Crystal & Symmetry & System & Method & Remark & Result \\
\hline
monoclinic InGaZnO$_{4}$ & P2/m & N replacing O paired with Si replacing Ga, with its cations ordered, on the O site with 2 Ga + 2 Zn neighbours at a mean 2.03 Å, net spin 1 μB at charge +1 and 0 μB at charge 0 & HISS & this method missed its lab check & transition level above valence band (+1/0) 2.16 eV; transition level below conduction band (+1/0) 1.89 eV \\
c-BAs & - & Sc replacing B, net spin 1 μB at charge +1 and 0 μB at charge 0 & DFT (r2SCAN) & it has rearranged away from the named sites; one charge would lose its carrier to a band; this method missed its lab check & transition level above valence band (+1/0) -0.06 eV; transition level below conduction band (+1/0) 1.44 eV \\
MgO & Fm-3m & Pt on Mg's site, net spin 0 μB at charge +2 and 1 μB at charge +1 & hybrid DFT (HSE06) & - & transition level above valence band (+2/+1) 2.72 eV; transition level below conduction band (+2/+1) 3.82 eV \\
fluorite CaF$_{2}$ & - & Se replacing F & hybrid DFT (HSE06) & the host's gap may be too narrow; not checked against measurements & transition level above valence band (+3/+1) 3.02 eV; transition level below conduction band (+3/+1) 6.42 eV; transition level above valence band (+1/0) 4.26 eV; transition level below conduction band (+1/0) 5.18 eV; transition level above valence band (0/-1) 5.09 eV; transition level below conduction band (0/-1) 4.36 eV \\
freestanding 2H-phase WSe$_{2}$ monolayer with one W atom replaced by Ta under 2% in-plane biaxial compression & - & - & dielectric-dependent range-separated hybrid r²SCAN & depends on the cell's size; a charge is only barely stable; such values missed their lab check & transition level above valence band (+1/0) 0.08 eV; transition level below conduction band (+1/0) 2.59 eV; transition level relative to the vacuum level (+1/0) -5.62 eV \\
ordered Hf$_{0.5}$Zr$_{0.5}$O$_{2}$ & Pc & O interstitial, net spin 0 μB at charge +2 and 1 μB at charge +1, in a metastable form at charge +2 & hybrid DFT (HSE06) & one charge is never the lowest (negative U); the host itself traps this carrier about as well & transition level above valence band (+2/+1) 0.40 eV; transition level below conduction band (+2/+1) 5.22 eV \\
tetragonal ordered Ga$_{0.5}$Al$_{0.5}$Sb & P$\bar{4}$m2 & Pd replacing Al, an ordered alloy & r²SCAN+rVV10 with HSE06 band edges & spin-orbit coupling matters here, and is left out; less sure for a partly filled d or f shell; a charge may not be stable & transition level above valence band (-1/-2) 0.90 eV; transition level below conduction band (-1/-2) 0.19 eV \\
beta-Si$_{3}$N$_{4}$ & - & Ge replacing Si paired with P replacing Si, net spin 1 μB at charge 0 and 0 μB at charge -1, in a metastable form at charge -1 & HISS & one charge is never the lowest (negative U); this method missed its lab check & transition level above valence band (0/-1) 4.98 eV; transition level below conduction band (0/-1) 1.65 eV \\
wurtzite GaN & P63mc & Cd on Ga's site next to Cd on Ga's site, net spin 1 μB at charge -1 and 0 μB at charge -2 & HISS & the pair isn't bound at some charges; this method missed its lab check & transition level above valence band (-1/-2) 1.64 eV; transition level below conduction band (-1/-2) 2.42 eV \\
cubic ordered In$_{0.75}$Al$_{0.25}$As & P$\bar{4}$3m & Re replacing In, an ordered alloy & hybrid DFT (HSE06) & spin-orbit coupling matters here, and is left out; less sure for a partly filled d or f shell; a charge may not be stable & transition level above valence band (+2/+1) 0.12 eV; transition level below conduction band (+2/+1) 0.92 eV \\
anatase TiO$_{2}$ & - & Ti vacancy defect, net spin 2 μB at charge 0 and 1 μB at charge -1, in a metastable form at charge 0 & DD-r²SCAN & one charge is never the lowest (negative U) & transition level above valence band (0/-1) 1.35 eV; transition level below conduction band (0/-1) 2.62 eV \\
2H-MoSe$_{2}$ & - & Cd replacing Mo & hybrid DFT (HSE06) & - & transition level above valence band (0/-1) 0.21 eV; transition level below conduction band (0/-1) 1.20 eV \\
interstitial Ir in amorphous MgSiO$_{3}$ & - & mean over cells' lowest sites & DD-PBE0 on r²SCAN geometries & not checked against measurements; a learned potential made the glass & transition level above valence band (+3/+2) 3.44 eV; transition level above valence band (+2/+1) 3.45 eV; transition level above valence band (+1/0) 4.35 eV; transition level above valence band (0/-1) 5.14 eV \\
cubic diamond (C) & - & substitutional Be paired with substitutional Be, in its lowest form at each charge & hybrid DFT (HSE06) & - & transition level above valence band (-1/-2) 1.79 eV; pressure coefficient of the transition level's height above the valence band (-1/-2) 5 meV/GPa; pressure coefficient of the transition level's depth below the conduction band (-1/-2) 1 meV/GPa \\
c-In$_{2}$O$_{3}$ & - & Hf replacing In paired with an O vacancy defect, on the In site with 6 O neighbours at a mean 2.19 Å, net spin 0 μB at charge +3 and 1 μB at charge +2 & DFT (r2SCAN) & the pair isn't bound at some charges; this method missed its lab check & transition level above valence band (+3/+2) 1.49 eV; transition level below conduction band (+3/+2) 0.18 eV \\
alpha-Al2O3 & R-3c & La on Al's site next to a vacancy of O, net spin 0 μB at charge 0 and 1 μB at charge -1 & HISS & this method missed its lab check & transition level above valence band (0/-1) 7.69 eV; transition level below conduction band (0/-1) 1.75 eV \\
Ge & - & substitutional N paired with substitutional Sn, in its lowest form at each charge & DD-r²SCAN & - & transition level above valence band (+1/0) 0.17 eV; pressure coefficient of the transition level's height above the valence band (+1/0) 12 meV/GPa; pressure coefficient of the transition level's depth below the conduction band (+1/0) 36 meV/GPa \\
rock salt PbS & - & In replacing Pb & hybrid DFT (HSE06) & spin-orbit coupling matters here, and is left out; a charge may not be stable; this method missed its lab check & transition level above valence band (+1/-1) 0.71 eV; transition level below conduction band (+1/-1) 0.09 eV \\
m-ZrO$_{2}$ & - & Sr replacing Zr, net spin 1 μB at charge +1 and 0 μB at charge 0 & hybrid DFT (HSE06) & the same atoms are lower as another defect & transition level above valence band (+1/0) 0.84 eV; transition level below conduction band (+1/0) 4.45 eV \\
Ga_B next to an adsorbed H atom in freestanding single-layer h-BN & - & - & hybrid DFT (HSE06) & such values missed their lab check & transition level above valence band (+1/0) 1.09 eV; transition level relative to the vacuum level (+1/0) -5.47 eV; transition level above valence band (0/-1) 2.61 eV; transition level relative to the vacuum level (0/-1) -3.96 eV \\
alpha-As$_{2}$Se$_{3}$ & - & Rh replacing As, on the 4e site with 3 Se neighbours at a mean 2.42 Å & G0W0@r²SCAN + r²SCAN+rVV10 relaxation energies & less sure for a partly filled d or f shell; a charge may not be stable; an unsure finite-size correction; not converged with the cell's size; not checked against measurements & transition level above valence band (-3/-4) 2.03 eV \\
zircon (ZrSiO$_{4}$) & - & Co interstitial defect & G0W0@r²SCAN + r²SCAN relaxation energies & a lower state may be missing; less sure for a partly filled d or f shell; the host's gap may be too narrow; not converged with the cell's size; not checked against measurements & transition level above valence band (0/-1) 5.89 eV \\
Si & - & substitutional Sn paired with substitutional Te, in its lowest form at each charge & DFT (r2SCAN) & - & transition level above valence band (+2/+1) 0.43 eV; pressure coefficient of the transition level's height above the valence band (+2/+1) -9 meV/GPa; pressure coefficient of the transition level's depth below the conduction band (+2/+1) -9 meV/GPa \\
Aurivillius-phase SrBi$_{2}$Ta$_{2}$O$_{9}$ & Cmc2$_{1}$ & Pt replacing Sr & r²SCAN with HSE06 band edges & spin-orbit coupling matters here, and is left out; less sure for a partly filled d or f shell; the host's gap is unsure & transition level above valence band (+4/+2) 0.83 eV; transition level below conduction band (+4/+2) 2.94 eV; transition level above valence band (+2/0) 1.60 eV; transition level below conduction band (+2/0) 2.17 eV; transition level above valence band (0/-2) 2.84 eV; transition level below conduction band (0/-2) 0.93 eV \\
3C-SiC & - & Au replacing Si, net spin 3 μB at charge 0 and 2 μB at charge -1 & DFT (r2SCAN) & the spin is unsure; this method missed its lab check & transition level above valence band (0/-1) 1.34 eV; transition level below conduction band (0/-1) 0.38 eV \\
rhombohedral LaAlO$_{3}$ & - & Au interstitial defect & r²SCAN with HSE06 band edges & a lower state may be missing; spin-orbit coupling matters here, and is left out; less sure for a partly filled d or f shell; r2SCAN misplaces the host's 4f levels; an unsure finite-size correction; a charge may not be stable; the host's gap may be too narrow & transition level above valence band (+3/+2) 1.99 eV; transition level below conduction band (+3/+2) 3.33 eV \\
ScAl7N8 & Cm & Na on Al's site, an ordered alloy, on the 2a site with 4 N neighbours at a mean 1.91 Å & hybrid DFT (HSE06) & a charge may not be stable; the host's gap may be too narrow & transition level above valence band (+1/0) 0.77 eV; transition level below conduction band (+1/0) 4.57 eV \\
AlAs & - & As vacancy defect, net spin 1 μB at charge +2 and 0 μB at charge +1 & DFT (r2SCAN) & one charge is never the lowest (negative U); this method missed its lab check & transition level above valence band (+2/+1) 0.00 eV; transition level below conduction band (+2/+1) 1.80 eV \\
B-Nb$_{2}$O$_{5}$ & C2/c & Cd replacing Nb & DD-RSH-CAM & - & transition level above valence band (+2/+1) 1.86 eV; transition level below conduction band (+2/+1) 2.96 eV; transition level above valence band (+1/0) 2.11 eV; transition level below conduction band (+1/0) 2.71 eV; transition level above valence band (0/-2) 2.15 eV; transition level below conduction band (0/-2) 2.67 eV \\
wurtzite AlN & P63mc & Be on Al's site next to Li on Al's site, in its lowest form at each charge & hybrid DFT (HSE06) & the pair may not be bound; not checked against measurements & transition level above valence band (-1/-2) 1.59 eV; pressure coefficient of the transition level's height above the valence band (-1/-2) 2 meV/GPa; pressure coefficient of the transition level's depth below the conduction band (-1/-2) 41 meV/GPa \\
zinc blende ZnS & F$\bar{4}$3m & Sn replacing Zn, in its lowest form at each charge & DFT (r2SCAN) & not checked against measurements & transition level above valence band (+1/0) 1.36 eV; pressure coefficient of the transition level's height above the valence band (+1/0) 17 meV/GPa; pressure coefficient of the transition level's depth below the conduction band (+1/0) 42 meV/GPa \\
zinc-blende GaAs & F-43m & As on Ga's site next to a vacancy of Ga, net spin 0 μB at charge -1 and 1 μB at charge -2 & hybrid DFT (HSE06) & - & transition level above valence band (-1/-2) 1.25 eV; transition level below conduction band (-1/-2) 0.10 eV \\